DFT results

r²SCAN gives Sc3InS6 (R3, No. 146) a softest optical mode frequency at q = 0 (negative if unstable) of 91.36 cm⁻¹, a mean high-frequency relative permittivity of 7.552, a mean long-wavelength refractive index of 2.748 and a birefringence n∥ − n⊥ relative to the optic axis of 0.012. N12 gives NbPt3 (Pm-3m, No. 221) (on the lattice of NbCo3) a softest optical mode frequency at q = 0 (negative if unstable) of 201.0 cm⁻¹.